Calculated properties

crystal & symmetry & case & method & result \\
\hline
LuTe4 & P4/nmm & - & r2SCAN+rVV10 & atomic volume 30.2 A^3/atom \\
FeAgLi2F6 & R3 & - & r2SCANh & formation enthalpy -2.62 eV atom⁻¹ \\
CaCuBeSi2 & I-4m2 & - & r2SCAN+rVV10 & crystal density 3.64 g/cc; energy above the convex hull of competing phases 10 meV atom⁻¹; cohesive energy (E_coh) 4.35 eV atom⁻¹; DOS at EF 0.19 per eV per atom \\
SnGaYb & P63/mmc & - & r2SCAN & crystal density 8.15 g/cc; energy above the convex hull of competing phases -3 meV atom⁻¹; cohesive energy (E_coh) 3.31 eV atom⁻¹; DOS at EF 0.24 per eV per atom \\
CaI2 & P-3m1 & - & rev-vdW-DF2 & atomic volume 39.9 A^3/atom \\
InCuSi2As4 & I-4 & - & HSE06 & computed minimum direct energy gap 1.35 eV; crystal density 4.96 g/cc; energy above the convex hull of competing phases -11 meV atom⁻¹ \\
LiCaAl & Pnma & - & PBEsol & magnetization M 0.00 μB/atom \\
ScBaTlBr6 & P21 & - & r2SCAN & computed energy gap 3.42 eV \\
ThK2As2O6 & R-3m & - & r2SCANh & magnetization M 0.00 μB/atom \\
Sn6SrBa & P-6m2 & - & r2SCAN & crystal density 6.27 g/cc; energy above the convex hull of competing phases 51 meV atom⁻¹; cohesive energy (E_coh) 3.36 eV atom⁻¹; DOS at EF 0.37 per eV per atom \\
Ta4ZrH5 & Cccm & element: H & a learned potential, harmonic, on a structure that the potential relaxed and DFT didn't & lowest Γ-point optical phonon frequency from a machine-learned potential (negative if imaginary) 65 cm⁻¹; maximum phonon frequency at Γ from a machine-learned interatomic potential (no NAC) 1525 cm⁻¹; lowest cell-doubling zone-boundary phonon frequency (MLIP, imaginary modes shown as negative) 30 cm⁻¹; most negative phonon frequency (MLIP, 0 if no imaginary modes) 0 cm⁻¹; phonon ω_max (MLIP) 1531 cm⁻¹; average phonon frequency from a machine-learning interatomic potential 749 cm⁻¹ \\
Tl3Ca & Pm-3m & - & r2SCAN, from the optical spectrum & free-carrier plasma frequency ωp 7.33 eV \\
SnCu4Ti & F-43m & - & r2SCAN+rVV10 & atomic volume 13.8 A^3/atom \\
AuRbP & C2/m & - & HSE06 with spin-orbit coupling & difference between the direct and fundamental band gaps (HSE06+SOC) 0.62 eV; Eg(HSE06) − Eg(HSE06+SOC) 0.00 eV \\
Ga2OSe2 & Cm & - & HSE06 & computed minimum direct energy gap 3.01 eV \\
VO2F & Cc & - & r2SCAN & crystal density 3.44 g/cc; cohesive energy (E_coh) 5.45 eV atom⁻¹ \\
AuSbI3Br & P21 & - & r2SCAN & atomic volume 40.9 A^3/atom \\
Pt3Li5Sb4 & P-43m & - & r2SCAN & computed energy gap 0.00 eV \\
LiBe2H3I2 & P321 & - & HSE06 & computed minimum direct energy gap 4.70 eV \\
Au2LiPS4 & I222 & - & r2SCAN, of the electrons alone & refractive index anisotropy (Δn) 0.527; refractive index n 2.586 \\
AlTi2O & P63/mmc & - & linear response in PBEsol & λ 0.62 \\
L-SbOF & - & - & r2SCAN+D4 & computed energy gap 3.85 eV \\
ScHgRbSe3 & Cmcm & gap: own, wavelength: 2000, thickness: 500 & r2SCAN+rVV10 with independent particles and r2SCAN+rVV10's gap, where absorption reaches 1 per μm & threshold energy hν for an absorption coefficient of 1 per micron 1.85 eV \\
MoNaO3 & Pm-3m & - & r2SCAN & rms electron velocity at the Fermi level 7.60 10⁵ m/s \\
NaGe2HO & P-3m1 & - & r2SCAN+rVV10 & atomic volume 16.9 A^3/atom \\
Ti3N & P6322 & - & r2SCAN & formation enthalpy -1.07 eV atom⁻¹ \\
NaSr2N & P-3m1 & - & PBEsol & formation enthalpy -0.47 eV atom⁻¹ \\
GaBaSi & P-6m2 & - & r2SCAN+rVV10 & magnetization M 0.00 μB/atom \\
Ca4F7 & Immm & - & HSE06 & computed energy gap 1.60 eV \\
TlPO2F2 & I41 & - & r2SCAN & magnetization M 0.00 μB/atom \\
Sr5Ta4O15 & P-3c1 & - & r2SCAN & atomic volume 13.3 A^3/atom \\
KCrSnS4 & P2/m & - & HSE06 & computed energy gap 1.96 eV \\